Calculated properties

4H-SiC [P63mc], As on Si's site next to Cl on C's site, on the hexagonal site of Si and the quasi-cubic site of C, net spin 1 μB at charge +3 and 0 μB at charge +2
functional: DFT-HSE06
remark: the pair isn't bound at some charges
ΔQ (+3/+2): 2.05 amu^½ Å
largest atomic displacement between the +3 and +2 charge states: 0.22 angstrom

beta-Ga2O3 [C2/m], Se on O's site, on the O site with 3 Ga neighbours at a mean 1.91 Å, net spin 1 μB at charge +3 and 0 μB at charge +2
functional: DFT-r2SCAN
remark: one charge is never the lowest (negative U)
ΔQ (+3/+2): 3.51 amu^½ Å
largest atomic displacement between the +3 and +2 charge states: 0.27 angstrom